Computed values

Compound; Space group; System; Theory; Result; experiment
antifluorite K2O; Fm-3m; +0.8% uniaxial strain parallel to [111]; LDA; lowest optical phonon frequency at Γ (imaginary shown as negative) 163.2 cm^-1; -
VSbO5; Amm2; -; LDA; lowest optical phonon frequency at Γ (imaginary shown as negative) -516.1 cm^-1; -
wurtzite AlP; -; -; r2SCAN+D3(BJ); "lowest optical phonon frequency at Γ (imaginary shown as negative) 109.8 cm^-1; mean electronic dielectric constant ε_∞ 7.373"; AlP (zincblende, F-43m): electronic permittivity 7.6 (300 K)
NbZr2O6; I4/mmm; -; SevenNet-0 (machine-learned potential); lowest optical phonon frequency at Γ (imaginary shown as negative) 73.91 cm^-1; -